DFT results

Task: estimate the r2SCAN result for WGe [P2₁3, no. 198].
Answer: shear modulus μ 124 GPa and elastic modulus (E) 315 GPa

Q: What does r2SCAN give for SrCe₂O₄ [I4̄2d, no. 122]?
A: The shear modulus μ is 35 GPa and the elastic modulus (E) is 94 GPa.

Q: What does r2SCAN+rVV10 give for Mg₃GeS₄ [Cmmm, no. 65]?
A: The shear modulus μ is 52 GPa and the elastic modulus (E) is 129 GPa.

Q: What does r2SCAN give for Ni₃Ga₃Ge₂ [R3m, no. 160]?
A: The shear modulus μ is 63 GPa and the elastic modulus (E) is 162 GPa.